Simulation summary

crystal, method, remark, mean coordination number of O
amorphous indium gallium zinc oxide with In:Ga:Zn = 1:1:2, r²SCAN, a learned potential made the glass, 3.57
amorphous indium gallium zinc oxide with In:Ga:Zn = 2:1:2, r²SCAN, a learned potential made the glass, 3.64
amorphous indium gallium zinc oxide with In:Ga:Zn = 2:3:1, r²SCAN, a learned potential made the glass, 3.34
amorphous InGaZnO4 (cooled at 3 K/ps), r²SCAN, a learned potential made the glass, 3.52